| crystal | space group | system | theory | remark | result | expt. |
|---|---|---|---|---|---|---|
| Ti6TlInN2 | P4/mmm | 2 + 2 superlattice | vdW-DF | - | D(E) averaged from about 0.4 eV below to about 0.4 eV above E_F 1.082 states/eV per atom | - |
| monoclinic Co2CuPtNi2Si6 | Pm, #6 | superlattice with 1/1 periodicity | r²SCAN | - | D(E) averaged from about 0.4 eV below to about 0.4 eV above E_F 0.439 states/eV per atom | - |
| tetragonal AuAlZn | P4/nmm, #129 | superlattice with 1/1 periodicity | r²SCAN | - | D(E) averaged from about 0.4 eV below to about 0.4 eV above E_F 0.328 states/eV per atom | - |
| AgIn | Pnma | - | HSE | - | D(E) averaged from about 0.4 eV below to about 0.4 eV above E_F 0.284 states/eV per atom | - |
| L12 MnNi3 | Pm-3m | - | LDA | - | D(E) averaged from about 0.4 eV below to about 0.4 eV above E_F 1.188 states/eV per atom; spin polarization near the Fermi level 31.46 %; maximum local spin moment 2.783 μ_B; E_MCA (positive: easy axis, negative: easy plane) 0.000 meV atom⁻¹; MAE per unit volume (positive for easy-axis anisotropy) 0.000 MJ/m³; orbital moment of the most magnetic element 0.034 μ_B | ordered moment = 3.18 μB (for Mn, ordered alloy, average Mn moment), magnetic anisotropy constant = 0.03 MJ/m³ (L1_2) |
| monoclinic ZrTaNbMoS8 | Pm, #6 | superlattice with 2/2 periodicity | rev-vdW-DF2 | - | D(E) averaged from about 0.4 eV below to about 0.4 eV above E_F 0.542 states/eV per atom; spin polarization near the Fermi level 3.94 %; maximum local spin moment 0.262 μ_B | - |
| orthorhombic RhPt2Al2 | Cmmm, #65 | - | WC | - | D(E) averaged from about 0.4 eV below to about 0.4 eV above E_F 0.271 states/eV per atom | - |
| monoclinic AuIn2Sn2Sb | P2/c, #13 | superlattice with 2/2 periodicity | r²SCAN+D3(BJ)-ATM | - | D(E) averaged from about 0.4 eV below to about 0.4 eV above E_F 0.404 states/eV per atom | - |
| Fe2CoAl2Ga2 | Fmmm | 1 + 1 superlattice | OFR2 | doubtful: the average over energy may be far from the value at the Fermi level itself, and can even change the other way | D(E) averaged from about 0.4 eV below to about 0.4 eV above E_F 0.635 states/eV per atom | - |
| Zr8Rh2CuAg | Pmmm | 1 + 1 superlattice | r²SCAN | - | D(E) averaged from about 0.4 eV below to about 0.4 eV above E_F 0.614 states/eV per atom | - |
| orthorhombic Mg5Y | Cmmm, #65 | - | vdW-DF-cx | - | D(E) averaged from about 0.4 eV below to about 0.4 eV above E_F 0.621 states/eV per atom | - |
| Ti2Ta2NbWCo2 | P-4m2 | 2 + 2 superlattice | r²SCAN+rVV10 | - | D(E) averaged from about 0.4 eV below to about 0.4 eV above E_F 0.736 states/eV per atom | - |